Simulation summary

## Na2TlCl3 (sodium thallium chloride) in #26
r2SCAN shifted to the HSE06 gap+SOC results
refractive index along the a axis at 589 nm: 1.89
refractive index along the b axis at 589 nm: 1.88
refractive index along the c axis at 589 nm: 1.89

## Cl2 Co1 O8 in #148
r2SCAN+rVV10 results
magnetization: 0.25 T

## Ca-Y-Ag compound CaY3Ag4 in #123
r2SCAN results
average Bader charge of Ca: 1.33 e
average Bader charge of Y: 1.59 e
average Bader charge of Ag: -1.52 e

## DyCo(CN)6·4H2O in #63
r2SCAN+rVV10 results
remark: 4f levels left out
hull distance: 204 meV/atom
calculated density: 2.48 g/cm3